Simulation summary

GGA-PBEsol gives NiTa2O6 [P42/mnm] an enthalpy of formation of -2.40 eV/atom.